H3PO4-assisted hydrolysis of the Si–N bond in SiH(NH2)2-NHSiH3 (a cluster model of H-rich nitride or polysilazane) in aqueous solution, 3 additional explicit water molecules, 1 M etchant, associative mechanism by PBE0-D3(BJ)/SMD//B3LYP-D4 (remark: this method missed its lab check; probably overstates the barrier, as another protonated group would leave first; another of the molecules may react from a side branch more easily; ωB97M-V's Si-N barriers are far below those from measured etch rates) → Gibbs free energy barrier at 25 °C (largest rise from the reactants or any preceding minimum) 48.3 kJ mol⁻¹, log₁₀(k_TST/s⁻¹) per bond (25 °C, [etchant] = 1 M) 4.3
cleavage of the In–O bond by HCl in water for the InCl2(H2O)-OIn(OH)2(H2O) cluster model of In2O3, 3 extra explicit H2O, [preassociated etchant] = 1 M, via initial coordination of the entering group to the metal by ωB97M-V/C-PCM//B3LYP-D4 (remark: this method missed its lab check; the metal has fewer neighbors than in many solids, so may react far more easily than its film; the metal may hold too few waters; ωB97M-V's barriers on metals are below measured ones; forms with a further bridge, which can be much lower, were left out) → Gibbs free energy barrier at 25 °C (largest rise from the reactants or any preceding minimum) 48.8 kJ mol⁻¹, log₁₀(k_TST/s⁻¹) per bond (25 °C, [preassociated etchant] = 1 M) 4.2
In–O bond cleavage in In(OH)2(H2O)-OIn(OH)2(H2O) (a cluster model of In2O3) by aqueous NH2OH attacking through its O atom, +3 explicit H₂O, c(etchant) = 1 mol/L, metal first coordinates the entering group, alternative to the most favorable path found by PBE0-D3(BJ)/SMD//B3LYP-D4 (remark: this method missed its lab check; the metal has fewer neighbors than in many solids, so may react far more easily than its film; the metal may hold too few waters; ωB97M-V's barriers on metals are below measured ones; forms with a further bridge, which can be much lower, were left out) → Gibbs free energy barrier at 25 °C (largest rise from the reactants or any preceding minimum) 51.6 kJ mol⁻¹
cleavage of the Y–O bond by HCl in water for the Y(OH)2(H2O)-OY(OH)2(H2O) cluster model of Y2O3, pathway via initial coordination of the entering group to the metal, an alternative to the lowest one located, 3 additional explicit waters, preassembled etchant at 1 mol/L by PBE0-D3(BJ)/SMD//B3LYP-D4 (remark: this method missed its lab check; the metal has fewer neighbors than in many solids, so may react far more easily than its film; the metal may hold too few waters; ωB97M-V's barriers on metals are below measured ones; forms with a further bridge, which can be much lower, were left out) → Gibbs free energy barrier at 25 °C (largest rise from the reactants or any preceding minimum) 50.1 kJ mol⁻¹
cleavage of the In–O bond by H2O2 (O–O bond retained) in water for the In(OH)F(H2O)-OIn(OH)2(H2O) cluster model of In2O3, 3 added explicit waters, c(etchant) = 1 mol/L, via initial addition of the new group to the metal by LC-ωPBE-D3(BJ)/SMD//B3LYP-D4 (remark: this method missed its lab check; the metal has fewer neighbors than in many solids, so may react far more easily than its film; the metal may hold too few waters; ωB97M-V's barriers on metals are below measured ones; forms with a further bridge, which can be much lower, were left out) → Gibbs free energy of activation ΔG‡ at 25 °C for the greatest climb from the reactants or any previously reached minimum (whether or not on the path) 43.0 kJ mol⁻¹, log₁₀(k_TST/s⁻¹) per bond (25 °C, [etchant] = 1 M) 5.3
Si-O bond scission in SiF3-OGa(OH)2(H2O) (Ga silicate cluster model) by aqueous F⁻, 3 extra explicit H2O, [etchant] = 1 M, associative alternative to the lowest pathway found by ωB97M-V/C-PCM//B3LYP-D4 (remark: this method missed its lab check; the metal has fewer neighbors than in many solids, so may react far more easily than its film; the metal may hold too few waters; forms with a further bridge, which can be much lower, were left out) → Gibbs free energy barrier at 25 °C (largest rise from the reactants or any preceding minimum) 43.0 kJ mol⁻¹
Si–Si bond of the Si cluster Si(SiH3)3–SiH3 oxidized by aqueous CH3C(O)OOH in the presence of HF, stepwise oxidation by 1 molar preassociated etchant with 3 added explicit waters by ωB97M-V/SMD//B3LYP-D4 (remark: this method missed its lab check) → Gibbs free energy barrier at 25 °C (largest rise from the reactants or any preceding minimum) 111.5 kJ mol⁻¹, log₁₀(k_TST/s⁻¹) per bond (25 °C, [preassociated etchant] = 1 M) -6.7
aqueous cleavage of the Ge-Ge bond of GeH-Ge at a corner of a ten-atom cage cut from germanium and capped with H, as on a (111) face (a cluster model of germanium) by F⁻, with 3 extra water molecules treated explicitly, 1 mol L⁻¹ etchant, direct pathway involving no adduct by ωB97M-V/SMD//B3LYP-D4 (remark: this method missed its lab check; ωB97M-V's barriers for Ge and SiGe are far above those from measured etch rates) → Gibbs free energy barrier at 25 °C (largest rise from the reactants or any preceding minimum) 160.2 kJ mol⁻¹, log₁₀(k_TST/s⁻¹) per bond (25 °C, [etchant] = 1 M) -15.3, decimal logarithm of the second-order Eyring rate coefficient per bond in dm³ mol⁻¹ s⁻¹ at 25 °C and infinite dilution -15.3
aqueous oxidation of the SiHF-Si back bond at an edge site of an H-capped Si10 cluster modelling silicon (100), by H2O2 with F⁻, stepwise oxidation by 1 molar preassociated etchant with 3 added explicit waters by r2SCAN-D4/SMD//B3LYP-D4 (remark: this method missed its lab check; B3LYP-D4 and ωB97M-V disagree, so the saddle may be misplaced) → Gibbs free energy of activation ΔG‡ at 25 °C for the greatest climb from the reactants or any previously reached minimum (whether or not on the path) 36.9 kJ mol⁻¹, log₁₀(k_TST/s⁻¹) per bond (25 °C, [preassociated etchant] = 1 M) 6.3
the aqueous oxidation of the Si-H bond of Si(SiH3)2F-H (a cluster model of silicon) by ClO⁻, 3 further explicit waters, etchant at 1 mol/L, multistep oxidation by ωB97M-V/C-PCM//B3LYP-D4 (remark: this method missed its lab check; only the oxidant's O transfer was searched, and its Cl transfer may be much faster) → Gibbs free energy barrier at 25 °C (largest rise from the reactants or any preceding minimum) 57.4 kJ mol⁻¹, log₁₀(k_TST/s⁻¹) per bond (25 °C, [etchant] = 1 M) 2.7
cleavage of the Al–Sb bond by HF in water for the AlCl2(H2O)-SbH2 cluster model of AlSb, 3 added explicit waters, c(etchant) = 1 mol/L, via initial addition of the new group to the metal by PBE0-D3(BJ)/SMD//B3LYP-D4 (remark: this method missed its lab check; the metal has fewer neighbors than in many solids, so may react far more easily than its film; the metal may hold too few waters; ωB97M-V's barriers on metals are below measured ones) → Gibbs free energy barrier at 25 °C (largest rise from the reactants or any preceding minimum) 53.7 kJ mol⁻¹, log₁₀(k_TST/s⁻¹) per bond (25 °C, [etchant] = 1 M) 3.4
aqueous Si–Ge oxidation reaction between H2O2 and the Si(GeH3)(OH)2–GeH3 molecular cluster model of SiGe, 4 more waters included explicitly, 1 mol dm⁻³ etchant, oxidation proceeds stepwise by ωB97M-V/C-PCM//B3LYP-D4 (remark: this method missed its lab check; ωB97M-V's barriers for Ge and SiGe are far above those from measured etch rates) → Gibbs free energy barrier at 25 °C (largest rise from the reactants or any preceding minimum) 83.3 kJ mol⁻¹, log₁₀(k_TST/s⁻¹) per bond (25 °C, [etchant] = 1 M) -1.8
oxidative attack of H2SO5 on the Si–Si bond of SiHF2–SiH3 (a cluster representing silicon) in water, stepwise oxidation by 1 molar preassociated etchant with 3 added explicit waters by ωB97M-V/SMD//B3LYP-D4 (remark: this method missed its lab check) → Gibbs free energy barrier at 25 °C (largest rise from the reactants or any preceding minimum) 69.9 kJ mol⁻¹, log₁₀(k_TST/s⁻¹) per bond (25 °C, [preassociated etchant] = 1 M) 0.6
Si(OH)2F–OSi(OH)3 + H3O⁺(aq) (Si–O acid hydrolysis, SiO2 cluster model), 2 extra explicit H2O, [etchant] = 1 M, associative alternative to the lowest pathway found by r2SCAN-D4/SMD//B3LYP-D4 (remark: this method missed its lab check; probably too high, as the hydronium must stay beside the bond) → Gibbs free energy barrier at 25 °C (largest rise from the reactants or any preceding minimum) 76.7 kJ mol⁻¹
cleavage of the Ga–P bond by HF in water for the Ga(OH)2(H2O)-PH2 cluster model of GaP, with 3 extra water molecules treated explicitly, 1 mol L⁻¹ etchant, direct pathway involving no adduct by LC-ωPBE-D3(BJ)/SMD//B3LYP-D4 (remark: this method missed its lab check; the metal has fewer neighbors than in many solids, so may react far more easily than its film; the metal may hold too few waters; ωB97M-V's barriers on metals are below measured ones) → Gibbs free energy of activation ΔG‡ at 25 °C for the greatest climb from the reactants or any previously reached minimum (whether or not on the path) 60.4 kJ mol⁻¹, log₁₀(k_TST/s⁻¹) per bond (25 °C, [etchant] = 1 M) 2.2
H2SO4-assisted hydrolysis of the Si–O bond in the SiO2 cluster model Si(OSiH3)3-OH in aqueous solution, 3 extra explicit H2O, [preassociated etchant] = 1 M, associative mechanism by LC-ωPBE-D3(BJ)/SMD//B3LYP-D4 (remark: this method missed its lab check) → Gibbs free energy barrier at 25 °C (largest rise from the reactants or any preceding minimum) 73.1 kJ mol⁻¹, log₁₀(k_TST/s⁻¹) per bond (25 °C, [preassociated etchant] = 1 M) 0.0
aqueous In–As oxidation reaction between H2O2 and the In(OH)2(H2O)–AsH2 molecular cluster model of InAs, 6 extra explicit H2O, [etchant] = 1 M, multistep oxidation, not the lowest path found by ωB97M-V/C-PCM//B3LYP-D4 (remark: this method missed its lab check; probably too high, as this functional overestimates saddles with a long O-O bond; the metal has fewer neighbors than in many solids, so may react far more easily than its film; the metal may hold too few waters; ωB97M-V's barriers on metals are below measured ones) → Gibbs free energy barrier at 25 °C (largest rise from the reactants or any preceding minimum) 134.5 kJ mol⁻¹
cleavage of the Si-O bond in Si(CH2OH)(OH)2-OSiH3 by aqueous HF2⁻, a cluster model for low-k dielectrics and silane monolayers, 3 additional explicit water molecules, 1 M etchant, associative mechanism by LC-ωPBE-D3(BJ)/SMD//B3LYP-D4 (remark: this method missed its lab check) → Gibbs free energy barrier at 25 °C (largest rise from the reactants or any preceding minimum) 48.9 kJ mol⁻¹, log₁₀(k_TST/s⁻¹) per bond (25 °C, [etchant] = 1 M) 4.2
the aqueous cleavage of the Ge-O bond of Ge(OH)F2-OSiH3 (a cluster model of SiGe's oxide) by HF, 3 further explicit waters, etchant at 1 mol/L, associative path by ωB97M-V/SMD//B3LYP-D4 (remark: this method missed its lab check; another path, with a much lower barrier, may be taken instead) → Gibbs free energy barrier at 25 °C (largest rise from the reactants or any preceding minimum) 38.9 kJ mol⁻¹, log₁₀(k_TST/s⁻¹) per bond (25 °C, [etchant] = 1 M) 6.0
wet-etch step in which aqueous HF2⁻ breaks the Ga-N bond of the GaN cluster model Ga(OH)F(H2O)-NHGa(OH)2(H2O), +3 explicit H₂O, c(etchant) = 1 mol/L, metal first coordinates the entering group, alternative to the most favorable path found by r2SCAN-D4/SMD//B3LYP-D4 (remark: this method missed its lab check; the metal has fewer neighbors than in many solids, so may react far more easily than its film; the metal may hold too few waters; ωB97M-V's barriers on metals are below measured ones; forms with a further bridge, which can be much lower, were left out) → Gibbs free energy barrier at 25 °C (largest rise from the reactants or any preceding minimum) 69.1 kJ mol⁻¹
Si-H bond cleavage in Si(SiH3)3-H (Si cluster model) by aqueous F⁻, A-type (associative) path, +1 explicit H2O, 1 M etchant by PBE0-D3(BJ)/SMD//B3LYP-D4 (remark: this method missed its lab check; with so few waters the barrier may be far off) → Gibbs free energy barrier at 25 °C (largest rise from the reactants or any preceding minimum) 80.1 kJ mol⁻¹, log₁₀(k_TST/s⁻¹) per bond (25 °C, [etchant] = 1 M) -1.2
the aqueous cleavage of the Si-N bond of Si(CH3)(NH2)2-NHSiH3 (a cluster model of SiCN) by H2PO4⁻, 3 further explicit waters, etchant at 1 mol/L, associative path by LC-ωPBE-D3(BJ)/SMD//B3LYP-D4 (remark: this method missed its lab check; probably overstates the barrier, as another protonated group would leave first; ωB97M-V's Si-N barriers are far below those from measured etch rates) → Gibbs free energy of activation ΔG‡ at 25 °C for the greatest climb from the reactants or any previously reached minimum (whether or not on the path) 42.9 kJ mol⁻¹, log₁₀(k_TST/s⁻¹) per bond (25 °C, [etchant] = 1 M) 5.3
Si–H bond-breaking reaction of the model silicon cluster Si(SiH3)2(OH)-H with OH⁻ in water, 3 extra explicit H2O, [etchant] = 1 M, associative alternative to the lowest pathway found by LC-ωPBE-D3(BJ)/SMD//B3LYP-D4 (remark: this method missed its lab check; rough, as a constrained structure stands in for a saddle) → Gibbs free energy barrier at 25 °C (largest rise from the reactants or any preceding minimum) 54.7 kJ mol⁻¹
cleavage of the In–O bond by H2O2 (O–O bond retained) in water for the InCl2(H2O)-OIn(OH)2(H2O) cluster model of In2O3, +3 explicit H₂O, c(etchant) = 1 mol/L, metal first coordinates the entering group, alternative to the most favorable path found by ωB97M-V/C-PCM//B3LYP-D4 (remark: this method missed its lab check; the metal has fewer neighbors than in many solids, so may react far more easily than its film; the metal may hold too few waters; ωB97M-V's barriers on metals are below measured ones; forms with a further bridge, which can be much lower, were left out) → Gibbs free energy barrier at 25 °C (largest rise from the reactants or any preceding minimum) 41.8 kJ mol⁻¹
oxidative attack of aqueous H2O2, together with HCl, on the Ge–Si bond of the SiGe model cluster Ge(SiH3)(OH)2-SiH3, 3 further explicit waters, etchant at 1 mol/L, its parts already together, a second alternative to the lowest path found, multistep oxidation by r2SCAN-D4/SMD//B3LYP-D4 (remark: this method missed its lab check; ωB97M-V's barriers for Ge and SiGe are far above those from measured etch rates) → Gibbs free energy barrier at 25 °C (largest rise from the reactants or any preceding minimum) 78.2 kJ mol⁻¹
aqueous reaction Si(NH2)F2-NHSiH3 + F⁻ + NH4⁺ (Si–N cleavage, silicon nitride cluster model), 3 extra explicit H2O, [preassociated etchant] = 1 M, associative mechanism by PBE0-D3(BJ)/SMD//B3LYP-D4 (remark: this method missed its lab check; probably overstates the barrier, as another protonated group would leave first; ωB97M-V's Si-N barriers are far below those from measured etch rates) → Gibbs free energy barrier at 25 °C (largest rise from the reactants or any preceding minimum) 32.9 kJ mol⁻¹, log₁₀(k_TST/s⁻¹) per bond (25 °C, [preassociated etchant] = 1 M) 7.0
reaction of SiH2(OH)-H with F⁻ in water that breaks the Si–H bond, 3 additional explicit water molecules, 1 M etchant, associative mechanism by LC-ωPBE-D3(BJ)/SMD//B3LYP-D4 (remark: this method missed its lab check) → Gibbs free energy barrier at 25 °C (largest rise from the reactants or any preceding minimum) 98.1 kJ mol⁻¹, log₁₀(k_TST/s⁻¹) per bond (25 °C, [etchant] = 1 M) -4.4
wet-etch step in which aqueous HF2⁻ breaks the Si-O bond of the SiO2 cluster model Si(OSiH3)(OH)2-OSiH3, 4 additional explicit water molecules, 1 M etchant, associative mechanism by ωB97M-V/C-PCM//B3LYP-D4 (remark: this method missed its lab check) → Gibbs free energy barrier at 25 °C (largest rise from the reactants or any preceding minimum) 49.2 kJ mol⁻¹, log₁₀(k_TST/s⁻¹) per bond (25 °C, [etchant] = 1 M) 4.2
aqueous oxidation of the Ge-H bond of GeH2(GeH3)-H (a germanium cluster model) by H2O2 with NH3, microsolvated by 3 additional waters, 1 M etchant with its components preassociated, oxidation in a single step by PBE0-D3(BJ)/SMD//B3LYP-D4 (remark: this method missed its lab check; B3LYP-D4 and ωB97M-V disagree, so the saddle may be misplaced; ωB97M-V's barriers for Ge and SiGe are far above those from measured etch rates) → Gibbs free energy barrier at 25 °C (largest rise from the reactants or any preceding minimum) 131.4 kJ mol⁻¹, log₁₀(k_TST/s⁻¹) per bond (25 °C, [preassociated etchant] = 1 M) -10.2
aqueous oxidation of the Si-H bond of SiH(CH3)2-H (a cluster model of hydrogen-rich SiC or SiCO) by peracetic acid, oxidation by a one-step mechanism, 1 mol dm⁻³ etchant, 3 explicit water molecules added by ωB97M-V/SMD//B3LYP-D4 (remark: this method missed its lab check; B3LYP-D4 and ωB97M-V disagree, so the saddle may be misplaced; probably too high, as this functional overestimates saddles with a long O-O bond) → Gibbs free energy barrier at 25 °C (largest rise from the reactants or any preceding minimum) 136.7 kJ mol⁻¹, log₁₀(k_TST/s⁻¹) per bond (25 °C, [etchant] = 1 M) -11.2, decimal logarithm of the second-order Eyring rate coefficient per bond in dm³ mol⁻¹ s⁻¹ at 25 °C and infinite dilution -11.2
the aqueous cleavage of the Y-O bond of YCl2(H2O)-OY(OH)2(H2O) (a cluster model of Y2O3) by HF2⁻, 3 further explicit waters, etchant at 1 mol/L, an alternative to the lowest path found, a path on which the metal first binds the new group by ωB97M-V/C-PCM//B3LYP-D4 (remark: this method missed its lab check; the metal has fewer neighbors than in many solids, so may react far more easily than its film; the metal may hold too few waters; ωB97M-V's barriers on metals are below measured ones; forms with a further bridge, which can be much lower, were left out) → Gibbs free energy barrier at 25 °C (largest rise from the reactants or any preceding minimum) 59.8 kJ mol⁻¹
aqueous-phase reaction in which H2O2 oxidizes the Si-H bond of a Si(GeH3)2(SiH3)-H cluster used to model SiGe, extra explicit H2O: 3, etchant: 1 M, path: alternative to the lowest found, mechanism: one-step oxidation by ωB97M-V/SMD//B3LYP-D4 (remark: this method missed its lab check) → Gibbs free energy barrier at 25 °C (largest rise from the reactants or any preceding minimum) 147.7 kJ mol⁻¹